monoclinic sodium platinum sulfide (Na2PtS2) (space group C2/m, No. 12); DFT-r2SCAN; electronic permittivity 5.52
NaSnSb (space group P63mc); r²SCAN+rVV10; net magnetic moment 0.00 μB per atom